Calculated properties

a single Ru adatom on Cu(100) with Ir in a quarter of its top layer
functional: transition-state theory on PBEsol with r2SCAN+rVV10's prefactor
remark: not checked against measurements; the adatom is metastable, as it's lower once it enters or rearranges the surface; the added element's arrangement is assumed; the prefactor is assumed, and may be tenfold off
adatom-surface atom exchange rate per path at 25 °C: 13000 s⁻¹
adatom-surface atom exchange rate per path at 100 °C: 640000 s⁻¹
adatom-surface atom exchange rate per path at 250 °C: 5.7e+07 s⁻¹
adatom-surface atom exchange rate per path at 400 °C: 6.9e+08 s⁻¹